Simulation summary

amorphous InGaZnO4 of low density (4.75 g/cm³), In atom (bonded to 5 O at 2.00 to 2.25 Å), defect-free, quenched sample 5
functional: LAK on r2SCAN geometries
remark: such values missed their lab check, which had only other elements; a learned potential made the glass; the sign means little, as η is near 1
¹¹⁵In C_Q: -208 MHz